monoclinic Pt5Te4 [P2_1/c] was studied in DFT-r2SCAN, where its ρ_calc equals 12.56 g/cm³, its avg. NN distance rNN equals 2.579 Å, its unit cell dimension a equals 6.935 Å, its cell parameter along the b axis equals 4.923 Å, its unit-cell edge length c equals 11.76 Å and its interaxial angle β in the conventional cell equals 101.8 degrees.

rhombohedral V2MnCoP2 [R3m] was studied in DFT-PBE, where its ρ_calc equals 5.979 g/cm³, its avg. NN distance rNN equals 2.296 Å, its unit cell dimension a equals 3.801 Å, its unit-cell edge length c equals 18.49 Å and its ⟨dNN⟩ (P site, 4-fold coordination) equals 2.323 Å.

Within DFT-PBE, CdZnTe2 [P-4m2] is found to have a ρ_calc of 5.476 g/cm³, an avg. NN distance rNN of 2.738 Å, a unit cell dimension a of 4.513 Å, a unit-cell edge length c of 6.447 Å and a ⟨dNN⟩ (Te site, 4-fold coordination) of 2.775 Å.

orthorhombic KVOS [Pmm2] was studied in DFT-PBEsol, where its ρ_calc equals 2.783 g/cm³, its avg. NN distance rNN equals 2.159 Å, its unit cell dimension a equals 3.382 Å, its cell parameter along the b axis equals 4.095 Å, its unit-cell edge length c equals 5.952 Å and its ⟨dNN⟩ (S site, 2-fold coordination) equals 2.285 Å.

Within DFT-r2SCAN, trigonal LaScAl2O6 [P-3m1] is found to have a ρ_calc of 4.680 g/cm³, an avg. NN distance rNN of 1.930 Å, a unit cell dimension a of 3.451 Å, a unit-cell edge length c of 11.48 Å and a ⟨dNN⟩ (Sc site, 6-fold coordination) of 2.182 Å.

Within DFT-PBEsol, orthorhombic Sn2CSiO8 [Cmmm] is found to have a ρ_calc of 5.114 g/cm³, an avg. NN distance rNN of 1.662 Å, a unit cell dimension a of 6.281 Å, a cell parameter along the b axis of 7.219 Å, a unit-cell edge length c of 5.808 Å and a ⟨dNN⟩ (C site, 6-fold coordination) of 2.028 Å.

orthorhombic NbMo [Cmmm] was studied in DFT-PBEsol, where its ρ_calc equals 9.655 g/cm³, its avg. NN distance rNN equals 2.751 Å, its unit cell dimension a equals 3.193 Å, its cell parameter along the b axis equals 4.541 Å, its unit-cell edge length c equals 4.481 Å and its ⟨dNN⟩ (Nb site, 8-fold coordination) equals 2.763 Å.

orthorhombic metatelluric acid (H2TeO4) [P2_12_12_1] was studied in r²SCAN+D3(BJ), where its ρ_calc equals 4.194 g/cm³, its avg. NN distance rNN equals 1.325 Å, its unit cell dimension a equals 4.646 Å, its cell parameter along the b axis equals 7.692 Å, its unit-cell edge length c equals 8.580 Å and its ⟨dNN⟩ (Te site, 4-fold coordination) equals 1.861 Å.

Within DFT-PBEsol, LuDyFe4 [F-43m] (+1.2% biaxial strain in the (001) plane) is found to have a ρ_calc of 10.60 g/cm³, an avg. NN distance rNN of 2.620 Å, a shortest Dy nearest-neighbour distance of 2.891 Å, a maximum first-shell Dy–neighbour separation r_max of 3.056 Å and a (001) out-of-plane strain of -1.263 %.

hexagonal CrAl2 [P6/mmm] was studied in DFT-PBEsol, where its ρ_calc equals 4.351 g/cm³, its avg. NN distance rNN equals 2.497 Å, its unit cell dimension a equals 4.267 Å, its unit-cell edge length c equals 2.565 Å and its ⟨dNN⟩ (Al site, 3-fold coordination) equals 2.463 Å.

hexagonal Hf5CoSn3 [P6_3/mcm] was studied in DFT-PBEsol, where its ρ_calc equals 12.15 g/cm³, its avg. NN distance rNN equals 2.750 Å, its unit cell dimension a equals 8.510 Å, its unit-cell edge length c equals 5.700 Å and its ⟨dNN⟩ (Co site, 8-fold coordination) equals 2.621 Å.

Measurements on SiC (P63mc) find a density of 3.2 g/cm³ (4-layer polytype, ceramic, sintered, mixed 4H/6H, powder with 1.69 wt% O) and a = 3.08 Å (4H, may contain about 1 at% Al, X-ray diffraction). 4H-silicon carbide (P63mc (form 1) before relaxation) was studied in rVV10, where its ρ_calc equals 3.140 g/cm³, its avg. NN distance rNN equals 1.901 Å, its unit cell dimension a equals 3.104 Å, its unit-cell edge length c equals 10.17 Å and its minimum nearest-neighbour distance for Si equals 1.899 Å.

La2FeO4 [I4/mmm] was studied in DFT-PBEsol, where its ρ_calc equals 7.201 g/cm³, its avg. NN distance rNN equals 2.134 Å, its unit cell dimension a equals 3.777 Å, its unit-cell edge length c equals 12.86 Å and its ⟨dNN⟩ (Fe site, 4-fold coordination) equals 1.888 Å.

Within DFT-PBEsol, rhombohedral ruthenium(III) oxide (Ru2O3) [R-3c] is found to have a ρ_calc of 8.066 g/cm³, an avg. NN distance rNN of 2.009 Å, a unit cell dimension a of 5.179 Å, a unit-cell edge length c of 13.30 Å and a ⟨dNN⟩ (Ru site, 6-fold coordination) of 2.045 Å.

Within DFT-PBE, cubic LuYIn2 [Fm-3m] is found to have a ρ_calc of 7.877 g/cm³, an avg. NN distance rNN of 3.233 Å, a unit cell dimension a of 7.466 Å and a ⟨dNN⟩ (Y site, 8-fold coordination) of 3.233 Å.

TaCoNiAl [P4mm] was studied in DFT-PBE, where its ρ_calc equals 10.36 g/cm³, its avg. NN distance rNN equals 2.520 Å, its unit cell dimension a equals 2.804 Å, its unit-cell edge length c equals 6.638 Å and its ⟨dNN⟩ (Ta site, 14-fold coordination) equals 2.818 Å.